DFT results

With LAK on r2SCAN geometries, we obtain for an O atom (bonded to 1 In, 1 Ga and 2 Zn; 3.11 Å from the defect) at interstitial H (charge +1; as a hydroxyl; nearest metals In at 2.6 Å, Zn at 2.6 Å, In at 2.6 Å, Ga at 2.7 Å and Zn at 2.9 Å) in amorphous InGaZnO₄ generated with a cooling rate of 3 K/ps (remark: such values missed their lab check; a learned potential made the glass; includes a lasting rearrangement of the glass) an oxygen-17 quadrupolar coupling C_Q of 2.01 MHz.